Calculated properties

At the HSE06 level, Sb_Si near the Si4O5N2/Si(001) interface (site in the amorphous Si4O5N2 film, 1.2 Å off interface 2, bonds to 1 nitrogen and 3 oxygen) (remark: one site in one model; not converged with the cell's size; this method missed its lab check) shows a 0/-1 trap level above the valence band edge of amorphous Si4O5N2 of 3.28 eV and a (0/-1) charge transition level below the CBM of amorphous Si4O5N2 of 2.72 eV.